(1 1 0) tetragonal RuIrCuAl surface (P4mm), 8.1 Å slab / HSE (remark: doubtful: it includes the strain energy of another functional's geometry) / surface energy γ: 2.17 J/m²